We ran PET-OMat-S (machine-learned potential) on In$_5$AlMn$_2$Ba$_2$ (I4/mmm) (remark: not the ground state) and found that its polycrystalline shear modulus in the Voigt-Reuss-Hill approximation is 32.50 GPa, its Young's modulus E in the Hill approximation is 79.95 GPa, its maximum zone-centre phonon frequency ω$_{max}$ of the modelled cell is 357.3 cm-1, its energy of mixing ΔE$_{mix}$ (reference states: BaMnAl$_3$ and BaMnIn$_3$, both in space group Pm$\bar{3}$m) is 13.56 meV atom⁻¹, its polycrystalline Poisson's ratio ν (Hill average) is 0.230 and its v$_L$ (polycrystal) is 3.858 km s⁻¹.

When the (010) surface of AgCoF4 (Cmmm) (14.5 Å film) is calculated with r2SCAN (remark: not the ground state), the largest atomic spin magnetic moment is 3.124 Bohr magnetons.